Computed values

Compound	Space group	Functional	r2SCAN gap without SOC [eV]
CsZnI₃	Cmc2₁	r2SCAN	3.55